First-principles data

the Au-Ga-Al compound Au3GaAl2 [P2_1/m, monoclinic] was studied in r2SCAN, where its mean Bader charge (Au) equals -1.47 e, its mean Bader charge (Ga) equals 0.62 e and its mean Bader charge (Al) equals 1.90 e.